Simulation summary

PdP2 (space group C2/c)
functional: PET-MAD-S 1.6 (machine-learned potential)
volume: 16.8 Å³ per atom

CaYAgZn (space group F-43m, no. 216)
functional: vdW-DF-C09
density of states within about 0.2 eV of the Fermi level: 0.660 states/eV per atom

Mg<sub>4</sub>Nb<sub>2</sub>PdAu<sub>5</sub> (space group I4/mmm, no. 139)
functional: PET-OMat-S (machine-learned potential)
transverse speed of sound in a polycrystal: 1.917 km/s
elastic Debye temperature: 246.7 K

BaSbAs (space group P3m1, no. 156)
functional: PBEsol
formation energy: -0.74 eV per atom

YIn<sub>2</sub>Ga<sub>2</sub> (space group I4/mmm, no. 139)
functional: PBEsol
volume: 23.2 Å³ per atom

Sc4GaAl3N8 (space group R3m)
functional: PET-MAD-S 1.6 (machine-learned potential)
remark: without LO-TO splitting
highest zone-center phonon frequency: 750 cm⁻¹

ordered AlAs<sub>0.25</sub>Sb<sub>0.75</sub> (space group Pmm2, no. 25)
functional: HSE06
formation energy: -0.35 eV per atom

BiInRb₂I₆ (space group R3, #146)
functional: LDA
hole mass (harmonic mean over directions): 0.110 m_e

Rb₂AcBiS₄ (space group P2/m), at 2 GPa
functional: mTASK
calculated band gap: 3.07 eV

ordered Ba<sub>0.25</sub>Sr<sub>0.75</sub>Te (space group Pm-3m, no. 221)
functional: HSE06
calculated band gap: 2.43 eV

Nb<sub>3</sub>N<sub>5</sub> (space group Cmcm, no. 63)
functional: PBEsol
volume: 12.7 Å³ per atom

Zr<sub>2</sub>SSe<sub>2</sub>Te (space group P3m1, no. 156)
functional: r2SCAN+rVV10
lowest optical phonon at the zone centre (negative if imaginary): 20.52 cm⁻¹

BeZnSe<sub>2</sub> (space group P-4m2, no. 115), -1% axial strain in the [001] direction
functional: PBEsol
energy relative to the unstrained cell: 0.489 meV/atom
uniaxial stress, positive in tension: -0.695 GPa

Sc<sub>3</sub>ZnO (space group P6<sub>3</sub>/m, no. 176)
functional: PBEsol
volume: 16.3 Å³ per atom

Ta<sub>3</sub>In (space group Cmmm, no. 65)
functional: PBEsol
formation energy: 0.07 eV per atom

LaAg<sub>2</sub>Al<sub>3</sub> (space group P6/mmm, no. 191), constrained to the LaPd<sub>2</sub>Al<sub>3</sub> lattice
functional: PBEsol
remark: without LO-TO splitting
highest zone-center phonon frequency: 421 cm⁻¹